Calculated properties

MACE-MPA-0 (machine-learned potential) predicts that MgSn2Bi2 (Cmc2_1) has a Voigt–Reuss–Hill shear modulus of 8.59 GPa, a VRH-averaged elastic modulus E of 23.53 GPa, a Poisson's ratio (Voigt–Reuss–Hill average) of 0.370, an aggregate compressional wave velocity V_P of 2.350 km/s, a polycrystalline transverse sound velocity of 1.067 km/s and a θ_D from the mean sound velocity of 115.4 K. SevenNet-l3i5 (machine-learned potential) predicts that Sr2Sb5As (Cm) has a Voigt–Reuss–Hill shear modulus of 10.13 GPa, a VRH-averaged elastic modulus E of 27.41 GPa, a largest normal-mode wavenumber at the simulation cell's Brillouin-zone center of 162.9 cm-1, a ΔH_mix relative to SrSb3 (C2/m) and SrAs3 (C2/m) of 14.30 meV atom⁻¹, a Poisson's ratio (Voigt–Reuss–Hill average) of 0.352 and an aggregate compressional wave velocity V_P of 2.881 km/s. N12 predicts that LiCaIrH6 (F-43m) has a Voigt–Reuss–Hill shear modulus of 30.89 GPa, a VRH-averaged elastic modulus E of 76.85 GPa, a second-order elastic constant C11 of 96.56 GPa, a second-order elastic constant C12 of 26.80 GPa and a second-order elastic constant C44 of 28.48 GPa. PBEsol gives MgAg2SnSe3Te (Cm) a Voigt–Reuss–Hill shear modulus of 12.53 GPa, a VRH-averaged elastic modulus E of 34.62 GPa, a Poisson's ratio (Voigt–Reuss–Hill average) of 0.381, an aggregate compressional wave velocity V_P of 3.495 km/s, a polycrystalline transverse sound velocity of 1.532 km/s and a θ_D from the mean sound velocity of 169.4 K. MACE-MPA-0 (machine-learned potential) predicts that BaCdCu2O4 (Cmmm) has a Voigt–Reuss–Hill shear modulus of 32.78 GPa, a VRH-averaged elastic modulus E of 83.90 GPa, a largest normal-mode wavenumber at the simulation cell's Brillouin-zone center of 574.5 cm-1, a Poisson's ratio (Voigt–Reuss–Hill average) of 0.280, an aggregate compressional wave velocity V_P of 4.442 km/s and a polycrystalline transverse sound velocity of 2.456 km/s. PET-OMAD-S (machine-learned potential) gives YPtAu2 (P4/mmm) a Voigt–Reuss–Hill shear modulus of 26.96 GPa, a VRH-averaged elastic modulus E of 76.08 GPa, a second-order elastic constant C11 of 185.5 GPa, a second-order elastic constant C12 of 125.2 GPa, a second-order elastic constant C13 of 125.7 GPa and a second-order elastic constant C33 of 163.7 GPa. PET-OMAD-S (machine-learned potential) predicts that Cd4HgS2Se3 (R3m) has a Voigt–Reuss–Hill shear modulus of 14.79 GPa, a VRH-averaged elastic modulus E of 40.65 GPa, a second-order elastic constant C11 of 78.74 GPa, a second-order elastic constant C12 of 43.44 GPa, a second-order elastic constant C13 of 38.92 GPa and a second-order elastic constant C33 of 83.76 GPa. SevenNet-0 (machine-learned potential) gives TiNb5C3 (R3) (remark: doubtful: the cell is unstable against strain in DFT) a Voigt–Reuss–Hill shear modulus of 62.68 GPa, a VRH-averaged elastic modulus E of 170.1 GPa, a second-order elastic constant C11 of 320.2 GPa, a second-order elastic constant C12 of 138.7 GPa, a second-order elastic constant C13 of 140.3 GPa and a second-order elastic constant C33 of 302.6 GPa. PBEsol gives AgCdAlS3 (Cm) a Voigt–Reuss–Hill shear modulus of 19.02 GPa, a VRH-averaged elastic modulus E of 52.20 GPa, a Poisson's ratio (Voigt–Reuss–Hill average) of 0.372, an aggregate compressional wave velocity V_P of 4.650 km/s and a polycrystalline transverse sound velocity of 2.099 km/s. PET-OMat-S (machine-learned potential) predicts that CuNbGe (I4/mmm) has a Voigt–Reuss–Hill shear modulus of 75.67 GPa, a VRH-averaged elastic modulus E of 195.0 GPa, a second-order elastic constant C11 of 239.8 GPa, a second-order elastic constant C12 of 114.3 GPa, a second-order elastic constant C13 of 106.5 GPa and a second-order elastic constant C33 of 247.5 GPa. SevenNet-l3i5 (machine-learned potential) predicts that NaLi2TaO4 (C2/m) has a Voigt–Reuss–Hill shear modulus of 37.21 GPa, a VRH-averaged elastic modulus E of 89.65 GPa, a largest normal-mode wavenumber at the simulation cell's Brillouin-zone center of 712.9 cm-1, a Poisson's ratio (Voigt–Reuss–Hill average) of 0.205, an aggregate compressional wave velocity V_P of 4.399 km/s and a polycrystalline transverse sound velocity of 2.681 km/s. PBEsol gives SrZn2P2 (I4/mmm) a Voigt–Reuss–Hill shear modulus of 23.23 GPa, a VRH-averaged elastic modulus E of 62.17 GPa, a second-order elastic constant C11 of 155.1 GPa, a second-order elastic constant C12 of 18.70 GPa, a second-order elastic constant C13 of 32.43 GPa and a second-order elastic constant C33 of 104.0 GPa.